First-principles data

orthorhombic As$_{2}$S$_{3}$ (Pnma), temperature: 600, bands: hse06, doping: 21; Boltzmann transport at a constant relaxation time (r2SCAN's bands fitted to HSE06's, with spin-orbit coupling); thermopower at 600 K for electron doping of 10²¹ cm⁻³ within the constant scattering time approximation -33 μV K⁻¹; electron transport effective mass at 600 K and a carrier density of 10²¹ cm⁻³ 0.59 mₑ; Fermi surface complexity factor at an electron concentration of 10²¹ cm⁻³ and 600 K 0.9; peak thermoelectric power factor (PF) for electrons at 600 K with a constant relaxation time of 10 fs 26.7 μW/(cm K²); peak thermoelectric power factor (PF) for electrons along the most favorable axis at 600 K with a constant relaxation time of 10 fs 70.6 μW/(cm K²); best-to-worst-axis S²σ ratio at 600 K, at the electron concentration that maximises the best-axis S²σ 51.7